## YZn3As3 in P63/mmc
DFT (r2SCAN) results
nearest neighbours (Zn–As): 2.37 Å
nearest neighbours (Y–As): 2.93 Å

## Be1 S4 Zn3 in P4̄3m, no. 215
DFT (r2SCAN) results
highest polar longitudinal frequency: 529 cm-1

## La1 Te3 in Cmcm, no. 63
PBEsol + spin-orbit coupling results
resistivity at 300 K (a): 19 μΩ cm
resistivity at 300 K (b): 2800 μΩ cm
resistivity at 300 K (c): 20 μΩ cm

## tetragonal Ruddlesden-Popper Sr3Hf2O7 in I4/mmm
DFT (r2SCAN) results
energy of formation: -3.51 eV per atom